First-principles data

Crystal	Case	Theory	Remark	Result
In-Zn-O in the amorphous phase (In:Zn at. ratio 5:1)	In atom (bonded to 5 O at 2.06 to 2.30 Å) (the lower in coupling of 2 such), defect-free, melt-quenched sample 5	r²SCAN with semicore states	such values missed their lab check, which had only other elements; a learned potential made the glass	quadrupole coupling C_Q of ¹¹⁵In -253 MHz
unsupported 6-cation-layer Hf$_{0.5}$Zr$_{0.5}$O$_{2}$ (111) slab cleaved from the monoclinic P21/c phase	Hf and Zr in alternate planes, bare, doped with 1 La for Hf and 1 interstitial H per 49 Å² cell, dopants in the second cation layer	r²SCAN on r²SCAN+rVV10 geometries	not checked against measurements	solution energy (taking up hexagonal La2O3 and H2O and giving off monoclinic HfO2) -0.129 eV per La; change on doping in the vacuum-level step (face near the dopants minus far face) -0.01 eV
Al(CH3)3Cl adsorbed on Al/Ru-terminated RuAl(110)	-	optB88-vdW//rev-vdW-DF2	the same calculation in rev-vdW-DF2 missed its lab check; some starts fell apart, so it may be short-lived	formation energy (against Al(s), CH4(g), HCl(g) and H2(g)) -0.61 eV
bare θ-TaN(0001), ending in Ta	Hf atom (in Cl2Hf; bonded to 2 Cl, and to 3 Ta of the surface) of reacted HfCl4 (split into Cl2Hf (on Ta) and 2 × Cl (on Ta)), adsorbed at a surface density of 1.12 × 10¹⁴ per cm²	r²SCAN ΔSCF on r²SCAN+rVV10 geometries	not checked against measurements; the surface is metastable, as it has a lower form; other products may be lower; less sure for a transition metal in a compound	core-level Hf 4f7/2 binding-energy shift (relative to Hf bonded to 4 Cl in gaseous HfCl4, after adding the adsorbate-free surface's work function) -4.37 eV; initial-state part of the Hf 4f7/2 shift (relative to Hf bonded to 4 Cl in gaseous HfCl4, after adding the adsorbate-free surface's work function) -0.81 eV; final-state (screening) part of the Hf 4f7/2 shift (relative to Hf bonded to 4 Cl in gaseous HfCl4, after adding the adsorbate-free surface's work function) -3.56 eV
α-quartz SiO$_{2}$(10$\bar{1}$0) surface with 7.6 vicinal silanols/nm²	band of the O-H stretch of weakly hydrogen-bonded OH bonded to Si (3 modes per cell) at the reacting site before the step O-H* + HfCl4 → O-HfCl3* + HCl, 1.3 nm² supercell	PBEsol	such values missed their lab check in r2SCAN+rVV10	harmonic wavenumber (intensity-weighted mean) 3410 cm-1
gaseous GeF(NH2)3	name: triaminofluorogermane	binary-encounter-Bethe (BEB) theory on G0W0 levels//ωB97X-D3(BJ)	not checked against measurements	total electron-impact ionization cross section at 12 eV 0.424 Å²; total electron-impact ionization cross section at 15 eV 1.41 Å²; total electron-impact ionization cross section at 20 eV 3.82 Å²; total electron-impact ionization cross section at 30 eV 7.64 Å²; total electron-impact ionization cross section at 50 eV 11.2 Å²; total electron-impact ionization cross section at 70 eV 12.1 Å²
the reaction SiCl4* → SiCl3* + Cl* on Si-terminated NiSi2(111) precovered with 5.2 Cl per nm²	1.15 nm² cell	r²SCAN+rVV10//rev-vdW-DF2	the same calculation in rev-vdW-DF2 missed its lab check on clean surfaces' barriers; it binds differently on the clean surface	energy of the transition state less that on the clean surface, both relative to the gas 0.53 eV
a-SiOCN containing 11 at.% H (Si$_{40}$O$_{40}$N$_{18}$C$_{10}$H$_{14}$ cell)	reaction Si-N + H2S → Si-SH + H-N of one molecule with one Si-N bond, site-averaged over 3 representative bonds	PBE0-D3(BJ) on r²SCAN+rVV10 geometries	barely checked against measurements; the glass is a bond-switching model; probably about 0.2 eV too low, to judge by coupled cluster on molecules; at some sites the attacked bond doesn't fully break	transition-state energy (relative to the free gas and the empty glass) 2.04 eV; activation barrier (from the molecule's lowest state beside the bond) 2.57 eV